DFT results

slab model of the monoclinic ZrO2 (010) surface (P21/c, free-standing, 6 cation layers), bare slab subjected to a biaxial strain of +1.5%; r²SCAN+rVV10 (remark: not checked against measurements); surface energy σ (mean of both faces, relative to the equally strained crystal): 1.7 J/m²; energy relative to the unstrained bulk monoclinic (P21/c) phase: 489.0 meV per cation; relative energy of the identically strained bulk counterpart (unstrained monoclinic P21/c bulk taken as zero): 9.7 meV per cation; magnitude of the vacuum potential step across the slab: 0.00 eV
the gas-phase dissociation MoOCl(OEt)⁻ → MoCl(OEt) + O⁻; ωB97M-V//ωB97X-D3(BJ) (remark: not checked against measurements); fragmentation energy at 0 K: 6.74 eV
CH2NC on β-Mo2N(001) with both Mo and N atoms in the terminating layer; optB88-vdW//rev-vdW-DF2 (remark: the same calculation in rev-vdW-DF2 missed its lab check; the program warned about an electronic state); formation energy w.r.t. CH4(g) + NH3(g) + H2(g): 1.87 eV
O vacancy in low-density a-InGaZnO4 (density 4.75 g/cm³), Δμ = 0 relative to ½O2, EF = CBM, sample 5 with 168 atoms; DD-PBE0 (remark: a learned potential made the glass; not checked against measurements; corrected for the glass's own relaxation); formation plus migration energy for long-range diffusion, from the lowest-energy site, charge state +2: 5.82 eV
reaction cyclo[CH2CH2CH2CH2CH2]* → cyclo[CH2CH2CH2CH2CH]* + H* on Si-terminated ZrSi2(021) (axes c < a < b); harmonic transition-state theory on rev-vdW-DF2 (remark: this method missed its lab check on barriers; the barrier may be too low, as DFT didn't follow the whole path); log10 kf(200 °C) in s⁻¹: 0.6; log10 kf(300 °C) in s⁻¹: 2.5; log10 kf(400 °C) in s⁻¹: 3.8; base-10 logarithm of the per-site reverse rate constant in s⁻¹ at 300 °C and unit coverages: -4.0; log10 of the fraction of gas-phase collisions with the surface that lead to reaction at 300 °C: -10.1
TaSi2 [P6222]; DFT-r2SCAN; frozen-ion bulk modulus K (uniform strain): 198 GPa
aqueous oxidation of the Si-Si bond of SiH(OSiH3)(SiH3)-SiH3 (a cluster model of silicon's native oxide) by peracetic acid, stepwise oxidation mechanism, 3 additional explicit waters, etchant concentration 1 mol/L; r²SCAN-D4/SMD//B3LYP-D4 (remark: this method missed its lab check; the change with temperature is unreliable); log10 of the Eyring rate constant per bond (s⁻¹) at 80 °C and 1 M etchant: 3.2
Ga dangling bond with two As and one O back-bond near the Al2O3/Ga-terminated GaAs(001) interface, 0.7 Å into the GaAs from interface 1, its upper cation-terminated (001) face against Al2O3; DFT-r2SCAN (remark: one site in one model; shallow levels aren't counted); stable charge state q at EF = EV (GaAs): 1 e; most stable defect charge when the Fermi energy is at the bottom of the GaAs conduction band: 0.00 e
an O vacancy in amorphous In-Ga-Zn oxide (In:Ga:Zn = 1:3:6), 154-atom sample no. 7, Fermi level at the conduction band minimum, against ½O2; HISS (remark: a learned potential made the glass; not checked against measurements); formation plus migration energy for long-range diffusion, from the lowest-energy site, charge state +2: 5.83 eV
HBr on Ir(111) precovered with 0.25 ML O in fcc sites, (2×2) cell, not dissociated, surface concentration 0.98E14 cm-2; r²SCAN+rVV10 (remark: at best metastable, as a reacted form is lower in r2SCAN+rVV10); shortest bond from adsorbate Br to surface Ir: 2.62 Å; shortest Br-H···O hydrogen bond length, from adsorbate H to acceptor O: 1.93 Å; largest Δd(Br-H) on adsorption: 0.038 Å
wurtzite CoO(0001) with 5.7 bridging OH per nm² (a model of cobalt's native oxide), reaction [C2H3O2]* + MoO2Cl2 → Cl* + [C2H3O2]MoO2Cl* at a full inhibitor layer of acetic acid (bound by AcOH + OH* → C2H3O2* + H2O; 5.7 per nm²), less one molecule per cell,, 1.40 nm² cell, gas at 10 Pa; transition-state theory on optB88-vdW//r²SCAN+rVV10 (remark: not checked against measurements; from a constrained structure, not a true saddle; this method nearly closes the oxide's gap; with estimated vibrations); common logarithm of the forward reaction rate coefficient (per second, from the adsorbed state) at 400 °C: 1.5
amorphous SiO2 with 4.1 OH per nm², band of the O-H stretch of OH bonded to Si (2 modes per cell) at the reacting site before the step O-H* + SiMe2(NMe2)2 → O-SiMe(NMe2)2* + CH4, 1.5 nm² cell; rev-vdW-DF2 (remark: not checked against measurements; one small patch, and a learned potential made the glass); per-cell infrared absorption intensity for light polarized normal to the surface: 60 km/mol